{"compound": "amorphous In-Zn-O with In:Zn = 5:1", "system": "In atom (bonded to 6 O; 3.86 Å from the defect) at interstitial H (charge -1; as H on metal; nearest metals In at 1.8 Å, Zn at 1.9 Å, In at 2.8 Å, Zn at 2.9 Å and In at 2.9 Å)", "method": "HSE06 on r2SCAN geometries", "remark": "such values missed their lab check, which had only other elements; a learned potential made the glass; usually not the lowest form at this charge", "¹¹⁵In quadrupolar coupling constant C_Q [MHz]": -241}
{"compound": "amorphous In-Ga oxide (In:Ga = 1:1)", "system": "In atom (bonded to 6 O; 2.99 Å from the defect) at interstitial H (charge -1; as H on metal; nearest metals Ga at 1.5 Å, Ga at 1.7 Å, Ga at 2.9 Å, In at 3.0 Å and In at 3.3 Å)", "method": "HSE06 on r2SCAN geometries", "remark": "such values missed their lab check, which had only other elements; a learned potential made the glass; usually not the lowest form at this charge", "¹¹⁵In quadrupolar coupling constant C_Q [MHz]": -239}
{"compound": "amorphous multicomponent oxide with In, Ga and Zn cations in a mole ratio of 5:1:6", "system": "In atom (bonded to 4 O; 2.57 Å from the defect) at an O vacancy (charge +2; the missing O was bonded to 2 In and 2 Zn; nearest metals Zn at 2.2 Å, In at 2.2 Å, Zn at 2.6 Å, In at 2.6 Å and Ga at 3.3 Å)", "method": "HSE06 on r2SCAN geometries", "remark": "such values missed their lab check, which had only other elements; a learned potential made the glass; the sign means little, as η is near 1", "¹¹⁵In quadrupolar coupling constant C_Q [MHz]": 286}
{"compound": "amorphous multicomponent oxide with In, Ga and Zn cations in a mole ratio of 10:1:1", "system": "In atom (bonded to 6 O; 3.67 Å from the defect) at an O vacancy (charge +2; the missing O was bonded to 4 In; nearest metals In at 2.0 Å, In at 2.2 Å, In at 2.3 Å, In at 2.3 Å and Ga at 3.4 Å)", "method": "r²SCAN", "remark": "such values missed their lab check, which had only other elements; a learned potential made the glass", "¹¹⁵In quadrupolar coupling constant C_Q [MHz]": 150, "EFG asymmetry parameter η": 0.57}
{"compound": "amorphous multicomponent oxide with In, Ga and Zn cations in a mole ratio of 2:1:1", "system": "In atom (bonded to 5 O; 3.90 Å from the defect) at an O vacancy with one H 2.3 Å away (charge -1; as H on metal; the missing O was bonded to 1 In, 1 Ga and 1 Zn; the metals nearest to the vacant site are Ga at 1.6 Å, In at 1.8 Å, Zn at 2.6 Å, Zn at 2.9 Å and Ga at 3.4 Å)", "method": "LAK on r2SCAN geometries", "remark": "such values missed their lab check, which had only other elements; a learned potential made the glass; metals trap two of the electrons, and in HSE06 such forms are almost never as stable as charge +1", "¹¹⁵In quadrupolar coupling constant C_Q [MHz]": -312}
{"compound": "amorphous In-Ga oxide (In:Ga = 1:5)", "system": "In atom (bonded to 6 O; 4.00 Å from the defect) at an O vacancy holding one H (charge -1; as H on metal; the missing O was bonded to 3 Ga; nearest metals Ga at 1.6 Å, Ga at 1.8 Å, Ga at 2.5 Å, Ga at 3.4 Å and Ga at 3.6 Å)", "method": "r²SCAN", "remark": "such values missed their lab check, which had only other elements; a learned potential made the glass; metals trap two of the electrons, and in HSE06 such forms are almost never as stable as charge +1; the sign means little, as η is near 1", "¹¹⁵In quadrupolar coupling constant C_Q [MHz]": 212, "EFG asymmetry parameter η": 0.94}
{"compound": "amorphous multicomponent oxide with In, Ga and Zn cations in a mole ratio of 1:4:1", "system": "In atom (bonded to 6 O; 3.42 Å from the defect) at interstitial H (charge -1; as H on metal; nearest metals Ga at 1.6 Å, Ga at 1.6 Å, Ga at 2.5 Å, Ga at 3.1 Å and Ga at 3.3 Å)", "method": "HSE06 on r2SCAN geometries", "remark": "such values missed their lab check, which had only other elements; a learned potential made the glass; usually not the lowest form at this charge; includes a lasting rearrangement of the glass", "¹¹⁵In quadrupolar coupling constant C_Q [MHz]": 246}
{"compound": "InGaZnO4 (amorphous, quench rate = 3 K/ps)", "system": "In atom (bonded to 5 O at 2.08 to 2.23 Å), undefected host, quenched structure no. 6", "method": "HSE06 on r2SCAN geometries", "remark": "such values missed their lab check, which had only other elements; a learned potential made the glass", "¹¹⁵In quadrupolar coupling constant C_Q [MHz]": -264}
{"compound": "amorphous In-Ga-O with In:Ga = 3:1", "system": "In atom (bonded to 6 O; to 5 O without the defect; 3.39 Å from the defect) at an O vacancy holding two H (charge 0; as two H on metals; the missing O was bonded to 4 In; nearest metals In at 2.2 Å, In at 2.2 Å, In at 2.2 Å, In at 2.4 Å and In at 3.7 Å)", "method": "r²SCAN", "remark": "such values missed their lab check, which had only other elements; a learned potential made the glass", "¹¹⁵In quadrupolar coupling constant C_Q [MHz]": 296, "EFG asymmetry parameter η": 0.85}
{"compound": "amorphous In-Ga oxide (In:Ga = 1:2)", "system": "In atom (bonded to 6 O; to 5 O without the defect; 2.83 Å from the defect) at an O vacancy holding one H (charge -1; as H on metal; the missing O was bonded to 2 In and 1 Ga; nearest metals In at 1.9 Å, In at 1.9 Å, Ga at 1.9 Å, In at 3.3 Å and Ga at 3.5 Å)", "method": "r²SCAN", "remark": "such values missed their lab check, which had only other elements; a learned potential made the glass; metals trap two of the electrons, and in HSE06 such forms are almost never as stable as charge +1", "¹¹⁵In quadrupolar coupling constant C_Q [MHz]": 278, "EFG asymmetry parameter η": 0.18}
{"compound": "amorphous In-Zn oxide (In:Zn = 1:1)", "system": "In atom (bonded to 5 O; 3.28 Å from the defect) at interstitial H (charge +1; as a hydroxyl; nearest metals Zn at 2.3 Å, Zn at 2.3 Å, Zn at 2.6 Å, Zn at 2.9 Å and In at 3.0 Å)", "method": "LAK on r2SCAN geometries", "remark": "such values missed their lab check, which had only other elements; a learned potential made the glass", "¹¹⁵In quadrupolar coupling constant C_Q [MHz]": -152}
{"compound": "amorphous In-Zn-O with In:Zn = 2:1", "system": "In atom (bonded to 5 O at 2.04 to 2.22 Å), undefected host, quenched structure no. 8", "method": "HSE06 on r2SCAN geometries", "remark": "such values missed their lab check, which had only other elements; a learned potential made the glass; the sign means little, as η is near 1", "¹¹⁵In quadrupolar coupling constant C_Q [MHz]": -153}
{"compound": "amorphous In-Ga-Zn oxide (In:Ga:Zn = 2:1:3)", "system": "In atom (bonded to 6 O; 3.69 Å from the defect) at interstitial H (charge -1; as H on metal; nearest metals Zn at 1.5 Å, Zn at 1.8 Å, Zn at 1.9 Å, Zn at 2.9 Å and Zn at 3.4 Å)", "method": "HSE06 on r2SCAN geometries", "remark": "such values missed their lab check, which had only other elements; a learned potential made the glass; usually not the lowest form at this charge; includes a lasting rearrangement of the glass", "¹¹⁵In quadrupolar coupling constant C_Q [MHz]": 258}
{"compound": "amorphous multicomponent oxide with In, Ga and Zn cations in a mole ratio of 5:1:3", "system": "In atom (bonded to 5 O; 3.29 Å from the defect) at interstitial H (charge -1; as a hydroxyl; nearest metals Zn at 2.6 Å, Zn at 2.6 Å, In at 2.6 Å, In at 2.6 Å and Ga at 2.7 Å)", "method": "r²SCAN", "remark": "such values missed their lab check, which had only other elements; a learned potential made the glass; metals trap two of the electrons, and in HSE06 such forms are almost never as stable as charge +1; includes a lasting rearrangement of the glass", "¹¹⁵In quadrupolar coupling constant C_Q [MHz]": 141, "EFG asymmetry parameter η": 0.66}
{"compound": "In2O3 (amorphous)", "system": "In atom (bonded to 6 O at 2.14 to 2.19 Å), undefected host, quenched structure no. 7", "method": "r²SCAN", "remark": "such values missed their lab check, which had only other elements; a learned potential made the glass", "¹¹⁵In quadrupolar coupling constant C_Q [MHz]": 87, "EFG asymmetry parameter η": 0.53}
{"compound": "amorphous multicomponent oxide with In, Ga and Zn cations in a mole ratio of 3:2:1", "system": "In atom (bonded to 6 O at 2.11 to 2.39 Å), undefected host, quenched structure no. 8", "method": "r²SCAN", "remark": "such values missed their lab check, which had only other elements; a learned potential made the glass", "¹¹⁵In quadrupolar coupling constant C_Q [MHz]": 245, "EFG asymmetry parameter η": 0.67}
{"compound": "amorphous multicomponent oxide with In, Ga and Zn cations in a mole ratio of 1:2:1", "system": "In atom (bonded to 4 O; 3.83 Å from the defect) at an O vacancy holding one H (charge +1; as H on metal; the missing O was bonded to 1 In and 2 Ga; nearest metals Ga at 1.6 Å, Ga at 2.8 Å, In at 2.8 Å, In at 2.9 Å and Zn at 3.2 Å)", "method": "HSE06 on r2SCAN geometries", "remark": "such values missed their lab check, which had only other elements; a learned potential made the glass", "¹¹⁵In quadrupolar coupling constant C_Q [MHz]": 214}
{"compound": "amorphous In-Ga-O with In:Ga = 2:1", "system": "In atom (bonded to 5 O; to 6 O without the defect; 2.75 Å from the defect) at interstitial H (charge -1; as a hydroxyl; nearest metals Ga at 2.4 Å, In at 2.5 Å, In at 2.7 Å, In at 2.7 Å and In at 2.8 Å)", "method": "HSE06 on r2SCAN geometries", "remark": "such values missed their lab check, which had only other elements; a learned potential made the glass; metals trap two of the electrons, and in HSE06 such forms are almost never as stable as charge +1", "¹¹⁵In quadrupolar coupling constant C_Q [MHz]": 200}
{"compound": "amorphous multicomponent oxide with In, Ga and Zn cations in a mole ratio of 2:1:2", "system": "In atom (bonded to 6 O; to 5 O without the defect; 3.92 Å from the defect) at an O vacancy (charge 0; the missing O was bonded to 2 In and 1 Zn; nearest metals In at 1.9 Å, Zn at 2.3 Å, Zn at 2.6 Å, In at 2.7 Å and Zn at 3.2 Å)", "method": "r²SCAN", "remark": "such values missed their lab check, which had only other elements; a learned potential made the glass; it may ionize in a larger cell", "¹¹⁵In quadrupolar coupling constant C_Q [MHz]": 205, "EFG asymmetry parameter η": 0.54}
{"compound": "amorphous multicomponent oxide with In, Ga and Zn cations in a mole ratio of 2:3:1", "system": "In atom (bonded to 6 O; to 5 O without the defect; 3.12 Å from the defect) at interstitial H (charge -1; as a hydroxyl; nearest metals Ga at 2.3 Å, Zn at 2.5 Å, In at 2.6 Å, Ga at 3.1 Å and In at 3.1 Å)", "method": "r²SCAN", "remark": "such values missed their lab check, which had only other elements; a learned potential made the glass; metals trap two of the electrons, and in HSE06 such forms are almost never as stable as charge +1; includes a lasting rearrangement of the glass; the sign means little, as η is near 1", "¹¹⁵In quadrupolar coupling constant C_Q [MHz]": 183, "EFG asymmetry parameter η": 0.91}
{"compound": "amorphous multicomponent oxide with In, Ga and Zn cations in a mole ratio of 4:1:1", "system": "In atom (with a share of the trapped electrons; neighbours O at 2.12, 2.32, 2.41, 2.41, 2.53 and 2.64 Å; nearest metal In at 2.87 Å; 2.83 Å from the defect) at interstitial H (charge -1; as a hydroxyl; nearest metals In at 2.5 Å, In at 2.5 Å, Zn at 2.5 Å, In at 2.8 Å and In at 3.0 Å)", "method": "HSE06 on r2SCAN geometries", "remark": "such values missed their lab check, which had only other elements; a learned potential made the glass; metals trap two of the electrons, and in HSE06 such forms are almost never as stable as charge +1; includes a lasting rearrangement of the glass", "¹¹⁵In quadrupolar coupling constant C_Q [MHz]": -376, "EFG asymmetry parameter η": 0.22}
{"compound": "amorphous In-Ga-Zn oxide (In:Ga:Zn = 3:1:2)", "system": "In atom (bonded to 5 O; to 6 O without the defect; 3.19 Å from the defect) at an O vacancy holding two H (charge +2; as one H on metal and a hydroxyl; the missing O was bonded to 4 In; nearest metals In at 2.1 Å, In at 2.3 Å, In at 2.3 Å, In at 2.6 Å and Ga at 3.5 Å)", "method": "HSE06 on r2SCAN geometries", "remark": "such values missed their lab check, which had only other elements; a learned potential made the glass", "¹¹⁵In quadrupolar coupling constant C_Q [MHz]": 74}
{"compound": "amorphous In-Zn-O with In:Zn = 1:2", "system": "In atom (bonded to 4 O and 1 H; to 5 O without the defect; 1.91 Å from the defect) at an O vacancy holding one H (charge -1; as H on metal; the missing O was bonded to 2 In and 2 Zn; nearest metals Zn at 1.9 Å, In at 1.9 Å, Zn at 2.4 Å, In at 2.6 Å and Zn at 3.0 Å)", "method": "HSE06 on r2SCAN geometries", "remark": "such values missed their lab check, which had only other elements; a learned potential made the glass; it may ionize in a larger cell; metals trap two of the electrons, and in HSE06 such forms are almost never as stable as charge +1; the sign means little, as η is near 1", "¹¹⁵In quadrupolar coupling constant C_Q [MHz]": 156}
{"compound": "amorphous In-Ga-Zn oxide (In:Ga:Zn = 3:1:1)", "system": "In atom (bonded to 6 O; 3.79 Å from the defect) at an O vacancy with one H 2.9 Å away (charge -1; as H on metal; the missing O was bonded to 2 In, 1 Ga and 1 Zn; the metals nearest to the vacant site are In at 1.4 Å, Ga at 1.7 Å, In at 2.5 Å, Zn at 2.5 Å and In at 3.6 Å)", "method": "LAK on r2SCAN geometries", "remark": "such values missed their lab check, which had only other elements; a learned potential made the glass; metals trap two of the electrons, and in HSE06 such forms are almost never as stable as charge +1; the sign means little, as η is near 1", "¹¹⁵In quadrupolar coupling constant C_Q [MHz]": -98}